DFT results

one K atom on suspended single-layer 1H-MoS2 with a pair of neighbouring V_S in the upper face (at the saddle point for penetration through the sheet) was studied in r²SCAN+rVV10, where its deformation energy of the sheet equals 7.03 eV.
Mn/1H-MoTe2 monolayer with one upper-face Te monovacancy (one Mn atom, no substrate) (at the saddle point for penetration through the sheet) was studied in r²SCAN+rVV10 (remark: the path didn't fully converge), where its deformation energy of the sheet equals 1.82 eV.